| compound | space group | case | method | remark | result |
|---|---|---|---|---|---|
| a-InGaZnO (In:Ga:Zn = 2:1:1) | - | O atom (of a hydroxyl; neighbours In at 2.20 Å (which has 5 O), In at 2.27 Å (6 O), In at 2.42 Å (6 O); H at 0.970 Å; 0.97 Å from the defect) at interstitial H (charge +1; as a hydroxyl; nearest metals In at 2.6 Å, In at 2.7 Å, In at 2.7 Å, Zn at 2.8 Å and Ga at 3.2 Å) | LAK with a full core hole on r²SCAN geometries | such values missed their lab check; a learned potential made the glass | shift of the onset of the O K-edge absorption (relative to the same atom without the defect) 2.13 eV; shift of the centroid of the O K-edge absorption (relative to the same atom without the defect) 0.83 eV |
| splitting of chemisorbed SiH2Br into adsorbed SiH2 and a bromine adatom on Si-terminated TaSi2(10-12) | - | - | rev-vdW-DF2 | not checked against measurements | reaction energy (each species adsorbed separately) -0.51 eV |
| zinc-blende GaAs | F-43m | magnesium interstitial, charge state +2, free-carrier scattering neglected, defect concentration 1 × 10²⁰ cm⁻³ | r²SCAN + T-matrix and Boltzmann transport | this method missed its lab check on dopants that give free carriers; the defect's scattering is probably a little low | mean phonon-defect scattering rate (0.5 THz) 0.0068 ns⁻¹; mean phonon-defect scattering rate (1 THz) 0.17 ns⁻¹; mean phonon-defect scattering rate (1.5 THz) 1.7 ns⁻¹; mean phonon-defect scattering rate (2 THz) 22 ns⁻¹; mean phonon-defect scattering rate (3 THz) 58 ns⁻¹; mean phonon-defect scattering rate (4 THz) 77 ns⁻¹ |
| silicon (100) surface in the 2×1 reconstruction with one fluorine atom bonded to each dimer atom | - | C atom (in C2H4O2; bonded to 3 H and C) of reacted acetic acid (inserted into a surface Si-Si bond), coverage = 0.85/nm2 | HSE06 ΔSCF on r²SCAN+rVV10 geometries | not checked against measurements; other products may be lower | core-level C 1s binding-energy shift (relative to C bonded to 3 H and C in gaseous AcOH) -0.55 eV |
| gaseous HfCl(OH)3 | - | - | PBE0-D3(BJ) | - | Hf-Cl distance (centre to ligand) 2.361 Å; Hf-O distance (centre to ligand) 1.908 Å; intrinsic atomic orbital charge on the central Hf 1.57 e; Bader charge on the central Hf 2.66 e |
| monoclinic HfO2 | - | palladium-on-hafnium substitution, N↑ − N↓ equivalent to 1 μB at q = -1 and 0 μB at q = -2, higher-lying local minimum at q = -1 | DD-r²SCAN | a lower electronic state was found; the host also self-traps holes; such values missed their lab check | vertical emission energy if radiative (hole capture at charge -2) 1.42 eV; vertical photoionization energy (hole release from charge -1) 4.23 eV |
| 180° domain boundary on (10-10) in wurtzite AgI | - | zigzag IDB* between domains of opposite polarity | DFT (r2SCAN) | not checked against measurements | wall energy 11.2 mJ/m²; barrier for the whole wall to move one step 63.5 mJ/m²; change in polarization across the wall 42.5 μC/cm² |
| c-[C(CHCH2)CHCHCHCHCH]* + O* → c-[C(CHCH)CHCHCHCHCH]* + OH* on Mo(110) | - | - | optB88-vdW//rev-vdW-DF2 | the same calculation in rev-vdW-DF2 missed its lab check | activation barrier from the separately adsorbed reactants 1.43 eV |
| Ir/1H-WSe2 free-standing monolayer with a four-Se vacancy cluster made of two adjacent empty columns (one Ir atom) | - | - | RPBE on r²SCAN+rVV10 geometries | the same calculation in r2SCAN+rVV10 missed its lab check; the top is a crossing of two electronic states | energy relative to the free atom (at the transition state for passing through) -4.80 eV; energy relative to an adatom on the pristine sheet (at the transition state for passing through) -2.96 eV |
| amorphous InGaZnO4 with a low mass density of 5.53 g cm⁻³ | - | Ga atom (neighbours O at 1.80, 1.80, 1.88 and 1.91 Å; nearest metal Zn at 2.97 Å; 2.62 Å from the defect) at an O vacancy (charge +2; the missing O was bonded to 2 In and 1 Ga; nearest metals In at 2.1 Å, In at 2.5 Å, Ga at 2.6 Å, Ga at 3.2 Å and Zn at 3.6 Å) | r²SCAN ΔSCF | not checked against measurements; a learned potential made the glass; includes a lasting rearrangement of the glass; without the cell's charged background, about 0.2 eV higher per unit of positive charge | core-level Ga 2p binding-energy shift (relative to its element's mean in the defect-free film) 0.11 eV |
| gas-phase dissociation MoCl5(NHtBu) → MoCl5 + NHtBu | - | - | r²SCAN-D4//ωB97X-D3(BJ) | not checked against measurements; the neutral has a lower form | bond dissociation energy at 0 K 1.49 eV |
| reaction Sc(Me-amd)Cp2* + H* → Sc(Me-amd)(Cp)* + CpH* on Al/Sc-terminated Al3Sc(111) | - | Me-amd: N,N'-dimethylacetamidinate | RPBE//rev-vdW-DF2 | the path may rise further; only an estimate, as no saddle converged | activation barrier from the separately adsorbed reactants 1.45 eV |
| Si2N2O | Cmc2_1 | titanium-on-silicon substitution, charge -1, spin 1/2, about C1 symmetry, nucleus: Si with 1 O at 1.63 Å and 3 N at 1.67 to 1.74 Å, 3.01 Å from the atom with the most spin | hybrid DFT (HSE06) | the isotropic part lacks core polarization | isotropic ²⁹Si hyperfine coupling a -31.0 MHz; axial ²⁹Si hyperfine coupling b (A∥ = a + 2b) -1.51 MHz |
| bare CoSi2(111), ending in a Si-Co-Si trilayer | - | surface Co atom (bonded to 7 Si, and to Cl of the adsorbate; 0.5 Å below the adsorbate-free surface's top heavy atom; one of 2 alike) beside reacted SOCl2 (split into OS (on Co and Si) and 2 × Cl (on Co and Si)), coverage 0.91 per nm² | r²SCAN ΔSCF on r²SCAN+rVV10 geometries | its lab check passed, but had no case like this; its calibration, in a metal, may not carry over; other products may be lower | core-level Co 2p3/2 binding energy (from the Fermi level, calibrated to one measured line) 778.28 eV |
| gaseous CrO2I2 | - | name: diiododioxochromium | binary-encounter-Bethe (BEB) theory on Hartree-Fock orbitals with an ωB97M-V threshold | not checked against measurements; its ionization threshold is unsure; Hartree-Fock's electronic state may differ from DFT's | total electron-impact ionization cross section at 70 eV 14.3 Å²; total electron-impact ionization cross section at 100 eV 13.7 Å²; total electron-impact ionization cross section at 200 eV 10.9 Å²; total electron-impact ionization cross section at 500 eV 6.45 Å²; total electron-impact ionization cross section at 1000 eV 3.94 Å² |
| 4H-SiC | P63mc | Mg on Si's site, on the quasi-cubic site of Si, net spin 3 μB at charge +1 and 2 μB at charge 0 | HISS | - | mass-weighted displacement ΔQ between the charge states (+1/0) 0.86 amu^½ Å; largest displacement of an atom between the charge states (+1/0) 0.06 Å |
| amorphous SiO2 with 4.1 Si-CH3 per nm² | - | etch step (*O)2Si(CH3)2 + HF(g) → (*O)SiF(CH3)2 + *OH (HF breaking the Si-O back bond), at the Si that starts bonded to O at 1.64, O at 1.65, C at 1.84 and C at 1.85 Å, whose 1.65 Å bond breaks, 1.45 nm² cell | r²SCAN+rVV10 | may include the release of crowding strain; one patch of a glass that a learned potential made; one site of one small amorphous model; charges from the smooth valence density | total Bader charge of the atoms that came from the gas (with the products adsorbed) -0.19 e |
| aqueous cleavage of the Si-O bond of Si((CH2)3NH2)(OH)2-OSiH3 (a cluster model of a low-k film or a silane's monolayer) by HF | - | 3 additional explicit H₂O, etchant at 1 mol L⁻¹, associative reaction path | PBE0-D3(BJ)/SMD//B3LYP-D4 | this method missed its lab check | Gibbs energy of the reactant complex relative to the separated reactants (25 °C) -25.0 kJ/mol; Gibbs energy of the first transition state relative to the separated reactants (Si-F forms, 25 °C) 24.9 kJ/mol; Gibbs energy of the intermediate relative to the separated reactants (adduct, 25 °C) 16.9 kJ/mol; Gibbs energy of the second transition state relative to the separated reactants (Si-O breaks, 25 °C) 33.0 kJ/mol; Gibbs energy of the product complex relative to the separated reactants (25 °C) -4.4 kJ/mol |
| pristine Ru(0001) | - | C atom (bonded to O and Ru, and to 3 Ru of the surface; one of 3 alike) of intact adsorbed tricarbonyl(1,3-cyclohexadiene)ruthenium, coverage = 0.99/nm2 | PBEsol ΔSCF on r²SCAN+rVV10 geometries | not checked against measurements; at best metastable, as a reacted form is lower | core-level C 1s binding-energy shift (relative to C bonded to O and Ru in gaseous Ru(chd)(CO)3, after adding the adsorbate-free surface's work function) -2.27 eV |
| shorted FeCAP made of (001)-oriented Pca21 ZrO2 and Re(0001) electrodes | - | 8 cation layers thick, hcp Re strained to match the film, abrupt interfaces, single domain, polarization relative to cubic fluorite | PBEsol on r²SCAN+rVV10 geometries | not checked against measurements; the electrode is strained by up to 6.0% | out-of-plane electric field in the film (negative if it opposes the polarization) 3.0 MV/cm |
| the reaction cyclo[CCCHCHCHCH]* → CCHCHCHCHC* on Ir(111) | - | - | harmonic transition-state theory on optB88-vdW//rev-vdW-DF2 | the same calculation in rev-vdW-DF2 missed its lab check on barriers | log10 of the forward rate constant in s⁻¹ (200 °C) 2.5; log10 of the forward rate constant in s⁻¹ (300 °C) 4.4; log10 of the forward rate constant in s⁻¹ (400 °C) 5.7; log10 of the backward rate constant in s⁻¹ (300 °C) 2.1 |
| O vacancy with added H and OH near the interface of HfO2/SiO2 on Si0.75Ge0.25(001) strained to Si | - | 0.1 Å deep in amorphous SiO2, taking interface 1, its contact with the top (001) face of Si0.75Ge0.25, as the origin | hybrid DFT (HSE06) | one site in one model; a lower structure may be missing; not checked against measurements | passivation reaction energy (negative if exothermic) exchanging atoms with H2 molecules and O2 molecules (Fermi level at mid-gap of Si0.75Ge0.25) -3.30 eV; passivation reaction energy (negative if exothermic) from H2O (Fermi level at mid-gap of Si0.75Ge0.25) -0.68 eV |
| monoclinic β-Ga2O3 (C2/m) with 5.56% of the O atoms replaced by F (3.2×10²¹ cm⁻³) | - | dopants: neutral and periodic, site neighbors: 3 Ga (1 tetrahedral), lattice: undoped r2SCAN, site symmetry: m, SOC: off | DFT (r2SCAN) | not checked against measurements; another form is close in energy, and other methods may prefer it | Fermi level above the conduction band edge 1.842 eV |
| Sn–O bond cleavage in Sn(OH)3-OSn(OH)3 (a cluster model of SnO2) by HF together with H3O⁺ in aqueous solution | - | 3 extra explicit H2O, [preassociated etchant] = 1 M, via initial coordination of the entering group to the metal | ωB97M-V/SMD//B3LYP-D4 | this method missed its lab check; the metal has fewer neighbors than in many solids, so may react far more easily than its film; the metal may hold too few waters; ωB97M-V's barriers on metals are below measured ones; forms with a further bridge, which can be much lower, were left out | gas-phase electronic part of the Gibbs energy barrier at 25 °C 30.6 kJ/mol; continuum solvation part of the Gibbs energy barrier at 25 °C 25.3 kJ/mol; zero-point part of the Gibbs energy barrier at 25 °C -7.4 kJ/mol; thermal enthalpy part of the Gibbs energy barrier at 25 °C 0.5 kJ/mol; entropic (-TΔS) part of the Gibbs energy barrier at 25 °C -2.3 kJ/mol |
| AlIr | Pm-3m | bound N–vacancy pair, with the vacancy on the Ir site, | PBEsol on rescaled r²SCAN geometries | not checked against measurements; the real crystal is probably full of vacancies, unlike this ideal one | log10 of the vacancies per host atom needed to trap half of the N (100 °C) -31.0; log10 of the vacancies per host atom needed to trap half of the N (400 °C) -17.1; log10 of the vacancies per host atom needed to trap half of the N (800 °C) -10.7 |
| a-InGaZnO (In:Ga:Zn = 4:1:1) | - | In atom (neighbours O at 2.12, 2.14, 2.15 and 2.15 Å; H at 1.81 Å; nearest metal In at 3.17 Å; 1.81 Å from the defect) at interstitial H (charge -1; as H on metal; nearest metals In at 1.8 Å, In at 2.0 Å, In at 2.4 Å, In at 3.2 Å and In at 3.6 Å) | LAK on r²SCAN geometries | such values missed their lab check, which had only other elements; a learned potential made the glass; the structure isn't a minimum in HSE06; usually not the lowest form at this charge; includes a lasting rearrangement of the glass; the sign means little, as η is near 1 | quadrupole coupling C_Q of ¹¹⁵In 260 MHz; field-gradient asymmetry η 0.98 |
| C | Fd-3m | uniaxial strain ⊥ (111), zero transverse strain | RPBE | - | true tensile stress (at 1.2% tensile strain) 13.2 GPa; true tensile stress (at 3% tensile strain) 30.9 GPa; true tensile stress (at 6% tensile strain) 54.8 GPa; true tensile stress (at 9% tensile strain) 71.2 GPa; true tensile stress (at 12% tensile strain) 78.6 GPa; true tensile stress (at 12.8% tensile strain) 79.1 GPa |
| bare W(110) surface | - | reaction Hf(NEtMe)4 → Hf(NEtMe)3* + NEtMe* (Hf(NEtMe)4 = tetrakis(ethylmethylamido)hafnium) at a full inhibitor layer of (dimethylamino)trimethylsilane (bound by SiMe3(NMe2) → SiC5H14N* + ½ H2; 2.0 per nm²), 1.48 nm² supercell | optB88-vdW//r²SCAN+rVV10 | not checked against measurements; its electronic state is in doubt; the inhibitors move aside, over an unknown barrier | activation barrier (from the adsorbed state) 2.48 eV |
| the reaction Hf(NH)Cl4* → HfCl4* + NH* on Hf/N-terminated HfN(100) | - | - | optB88-vdW//rev-vdW-DF2 | the same calculation in rev-vdW-DF2 missed its lab check; the program warned about an electronic state; the barrier may be too low, as DFT didn't follow the whole path | activation barrier from the adsorbed reactant 2.00 eV |
| a-InGaZnO (In:Ga:Zn = 1:1:2) | - | O atom (neighbours Ga at 1.86 Å (which has 4 O), Zn at 2.09 Å (3 O), In at 2.12 Å (6 O), Zn at 2.13 Å (4 O); 3.5 Å from the defect) at an O vacancy (charge 0; the missing O was bonded to 3 In and 1 Zn; nearest metals In at 1.8 Å, Zn at 1.8 Å, In at 2.2 Å, In at 2.9 Å and Zn at 3.7 Å) | HSE06 on r²SCAN geometries | such values missed their lab check; a learned potential made the glass; the sign means little, as η is near 1 | quadrupole coupling C_Q of ¹⁷O -2.19 MHz; field-gradient asymmetry η 0.79 |
| stack of two antiparallel PtSe2 monolayers slipping from the AbC AcB to the AbC BaC stacking sequence | - | -4% in-plane biaxial strain, sites labeled bottom to top, uppercase for anions and lowercase for cations | rev-vdW-DF2 | not checked against measurements; sensitive to the choice of valence shells | interlayer binding energy 20.61 meV/Å²; sliding barrier 22.22 meV per unit cell; sliding barrier per area 2.020 meV/Å²; peak interlayer shear stress 502 MPa |
| Co(CO)3(NO) adsorbed on Co(0001) | - | - | r²SCAN+rVV10//rev-vdW-DF2 | the same calculation in rev-vdW-DF2 missed its lab check on binding energies; a ligand is bound by another atom than usual; some starts fell apart, so it may be short-lived | harmonic free energy of adsorption at 10 Pa (200 °C) -1.37 eV; harmonic free energy of adsorption at 10 Pa (300 °C) -1.05 eV; harmonic free energy of adsorption at 10 Pa (400 °C) -0.74 eV |